Calculated properties

* Pd2PtLa2 (space group Immm): DFT-r2SCAN energy of formation -0.96 eV per atom
* NiPd3 (space group I4/mmm), (100) facet, film 7.6 angstroms in thickness: DFT (LDA) net moment 0.41 μB per atom